Relaxed structures from a DFT study of In on Cd's site next to interstitial H in CdTe (F-43m)

They can include metastable forms, forms that only their symmetry keeps from distorting, and reference structures, such as a clean host or a free molecule. Many lattices were held, and may come from another functional. Learned potentials proposed many of the starting structures, and made any amorphous part.

A supercell with the defect (31 Cd, 1 H, 1 In and 32 Te atoms), relaxed in r2SCAN:
65
Lattice="0 0 13.1147 0 13.1149 0 -13.1149 0 0" pbc="T T T"
Cd -9.864 3.292 0.011
Cd -9.865 9.865 0
Cd -3.291 9.865 0.011
In -3.902 3.901 0.628
Te -11.472 1.596 1.614
Te -8.198 4.904 1.629
Te -11.468 8.191 1.641
Te -4.904 8.198 1.629
Te -8.191 11.468 1.641
Te -1.595 11.471 1.614
Te -4.966 1.498 1.687
H -4.921 4.92 1.664
Te -1.499 4.966 1.687
Cd -9.829 0.001 3.278
Cd -13.059 3.198 3.306
Cd -6.57 3.268 3.286
Cd -9.825 6.549 3.264
Cd -3.269 6.57 3.286
Cd -6.55 9.825 3.264
Cd -0.001 9.829 3.279
Cd -3.198 13.059 3.305
Te -8.22 1.641 4.946
Te -1.635 1.635 4.945
Te -11.466 4.915 4.913
Te -4.906 4.906 4.924
Te -8.188 8.187 4.914
Te -1.642 8.22 4.946
Te -11.468 11.468 4.915
Te -4.915 11.466 4.913
Cd -6.548 6.548 6.544
Cd -13.109 6.562 6.542
Cd -9.833 9.833 6.548
Cd -6.561 13.109 6.542
Cd -9.868 3.28 6.587
Cd -3.293 3.293 6.582
Cd -3.28 9.869 6.587
Cd -13.102 13.102 6.567
Te -11.506 1.642 8.229
Te -4.891 1.592 8.192
Te -8.191 4.917 8.194
Te -1.591 4.891 8.192
Te -11.469 8.194 8.193
Te -4.917 8.191 8.194
Te -8.194 11.469 8.193
Te -1.641 11.506 8.229
Cd -6.592 3.192 9.769
Cd -9.828 6.565 9.83
Cd -3.192 6.592 9.768
Cd -6.565 9.828 9.83
Cd -13.104 9.852 9.821
Cd -9.852 13.104 9.82
Cd -3.183 0.096 9.924
Cd -0.096 3.183 9.924
Te -4.949 4.949 11.336
Te -11.466 4.889 11.432
Te -4.888 11.466 11.431
Te -8.219 1.633 11.476
Te -8.215 8.215 11.484
Te -1.633 8.218 11.477
Te -11.501 11.501 11.481
Te -1.826 1.826 11.661
Cd -0.091 0.092 13.011
Cd -13.048 6.589 13.027
Cd -6.589 13.047 13.026
Cd -6.559 6.559 13.095

A supercell with the defect (31 Cd, 1 H, 1 In and 32 Te atoms), relaxed in HSE06:
65
Lattice="0 0 13.1147 0 13.1149 0 -13.1149 0 0" pbc="T T T"
Cd -9.859 3.29 0.011
Cd -3.29 9.859 0.011
In -3.901 3.902 0.628
Te -11.472 1.6 1.615
Te -8.196 4.905 1.63
Te -11.468 8.191 1.64
Te -4.906 8.196 1.631
Te -8.191 11.468 1.64
Te -1.599 11.472 1.614
Te -4.964 1.508 1.685
H -4.921 4.922 1.664
Te -1.508 4.965 1.686
Cd -9.832 -0.001 3.277
Cd -13.061 3.202 3.304
Cd -6.573 3.268 3.29
Cd -9.826 6.549 3.265
Cd -3.268 6.573 3.29
Cd -6.549 9.825 3.265
Cd 0.001 9.832 3.277
Cd -3.201 13.061 3.303
Te -8.219 1.638 4.943
Te -1.634 1.634 4.942
Te -11.467 4.914 4.913
Te -4.908 4.908 4.922
Te -8.188 8.187 4.914
Te -1.638 8.219 4.943
Te -11.469 11.469 4.917
Te -4.914 11.467 4.913
Cd -6.548 6.548 6.546
Cd -13.109 6.56 6.545
Cd -9.832 9.832 6.549
Cd -6.56 13.109 6.545
Cd -9.865 3.279 6.583
Cd -3.292 3.292 6.576
Cd -3.279 9.865 6.583
Cd -13.103 13.103 6.569
Te -11.503 1.643 8.227
Te -4.893 1.597 8.191
Te -8.191 4.916 8.194
Te -1.597 4.892 8.191
Te -11.47 8.194 8.193
Te -4.916 8.191 8.194
Te -8.194 11.469 8.193
Te -1.643 11.503 8.227
Cd -6.589 3.196 9.773
Cd -9.831 6.561 9.829
Cd -3.196 6.59 9.773
Cd -6.562 9.831 9.829
Cd -13.105 9.852 9.822
Cd -9.852 13.105 9.821
Cd -3.189 0.091 9.92
Cd -0.092 3.189 9.92
Te -4.951 4.951 11.347
Te -11.467 4.89 11.437
Te -4.89 11.467 11.437
Te -8.216 1.633 11.475
Te -8.215 8.215 11.479
Te -1.633 8.216 11.475
Te -11.5 11.5 11.481
Te -1.819 1.819 11.652
Cd -0.089 0.089 13.014
Cd -13.05 6.587 13.032
Cd -6.587 13.051 13.031
Cd -6.564 6.565 13.097
Cd -9.862 9.862 13.113

A supercell with the defect (31 Cd, 1 H, 1 In and 32 Te atoms), relaxed in PBEsol:
65
Lattice="0 0 13.1147 0 13.1149 0 -13.1149 0 0" pbc="T T T"
Cd -9.858 3.292 0.011
Cd -3.292 9.859 0.011
In -3.906 3.906 0.641
Te -11.474 1.601 1.614
Te -8.192 4.906 1.632
Te -11.467 8.195 1.64
Te -4.906 8.193 1.632
Te -8.194 11.467 1.64
Te -1.601 11.474 1.614
Te -4.978 1.497 1.698
H -4.932 4.932 1.688
Te -1.497 4.978 1.698
Cd -9.836 0.003 3.276
Cd -13.061 3.206 3.307
Cd -6.573 3.269 3.29
Cd -9.827 6.551 3.263
Cd -3.269 6.573 3.289
Cd -6.551 9.826 3.264
Cd -0.003 9.835 3.276
Cd -3.205 13.06 3.307
Te -8.218 1.636 4.943
Te -1.634 1.634 4.944
Te -11.464 4.916 4.916
Te -4.909 4.909 4.92
Te -8.188 8.188 4.914
Te -1.637 8.218 4.943
Te -11.468 11.468 4.916
Te -4.916 11.464 4.916
Cd -6.549 6.549 6.546
Cd -13.11 6.56 6.545
Cd -9.834 9.833 6.548
Cd -6.56 13.11 6.545
Cd -9.863 3.277 6.58
Cd -3.294 3.293 6.576
Cd -3.277 9.863 6.58
Cd -13.103 13.103 6.566
Te -11.5 1.64 8.223
Te -4.893 1.597 8.192
Te -8.193 4.918 8.194
Te -1.597 4.892 8.192
Te -11.469 8.194 8.193
Te -4.918 8.194 8.194
Te -8.194 11.469 8.192
Te -1.64 11.5 8.223
Cd -6.593 3.199 9.771
Cd -9.833 6.564 9.83
Cd -3.199 6.593 9.77
Cd -6.564 9.832 9.83
Cd -13.105 9.851 9.82
Cd -9.851 13.105 9.82
Cd -3.188 0.085 9.913
Cd -0.086 3.188 9.913
Te -4.955 4.955 11.34
Te -11.467 4.89 11.437
Te -4.89 11.467 11.437
Te -8.218 1.632 11.475
Te -8.212 8.211 11.48
Te -1.632 8.217 11.475
Te -11.495 11.495 11.478
Te -1.807 1.806 11.639
Cd -0.081 0.082 13.011
Cd -13.048 6.591 13.032
Cd -6.591 13.048 13.032
Cd -6.559 6.559 13.095
Cd -9.859 9.859 13.11

A supercell with the defect (31 Cd, 1 H, 1 In and 32 Te atoms), relaxed in RPBE:
65
Lattice="0 0 13.1147 0 13.1149 0 -13.1149 0 0" pbc="T T T"
Cd -9.861 3.3 0.024
Cd -9.882 9.883 0.009
Cd -3.3 9.862 0.024
In -3.883 3.883 0.614
Te -11.469 1.585 1.608
Te -8.174 4.902 1.626
Te -11.467 8.186 1.644
Te -4.903 8.175 1.626
Te -8.186 11.468 1.643
Te -1.585 11.469 1.608
Te -4.962 1.473 1.682
H -4.912 4.912 1.658
Te -1.473 4.963 1.681
Cd -9.824 0 3.282
Cd -13.052 3.186 3.306
Cd -6.568 3.237 3.283
Cd -9.809 6.546 3.256
Cd -3.237 6.568 3.282
Cd -6.547 9.809 3.257
Cd 0 9.823 3.283
Cd -3.185 13.052 3.306
Te -11.461 4.917 4.904
Te -4.901 4.902 4.902
Te -8.19 8.19 4.918
Te -11.47 11.47 4.917
Te -4.916 11.461 4.904
Te -8.233 1.648 4.961
Te -1.639 1.639 4.95
Te -1.648 8.233 4.961
Cd -6.54 6.541 6.527
Cd -13.103 6.563 6.532
Cd -6.563 13.103 6.532
Cd -9.886 3.289 6.606
Cd -3.302 3.302 6.582
Cd -9.837 9.836 6.554
Cd -3.289 9.887 6.606
Cd -13.104 13.104 6.567
Te -11.525 1.648 8.248
Te -4.887 1.581 8.185
Te -8.185 4.922 8.191
Te -1.58 4.887 8.185
Te -11.474 8.196 8.196
Te -4.922 8.185 8.191
Te -8.196 11.473 8.196
Te -1.647 11.525 8.247
Cd -6.595 3.18 9.758
Cd -9.822 6.571 9.826
Cd -3.179 6.594 9.758
Cd -6.571 9.821 9.826
Cd -13.111 9.852 9.825
Cd -9.852 13.11 9.823
Cd -3.18 0.121 9.949
Cd -0.121 3.18 9.95
Te -4.938 4.938 11.31
Te -11.458 4.881 11.421
Te -4.881 11.458 11.421
Te -8.221 1.637 11.482
Te -8.227 8.227 11.492
Te -1.638 8.22 11.482
Te -11.517 11.517 11.483
Te -1.884 1.884 11.717
Cd -0.115 0.115 12.998
Cd -13.035 6.588 13.012
Cd -6.588 13.036 13.012
Cd -6.55 6.551 13.059
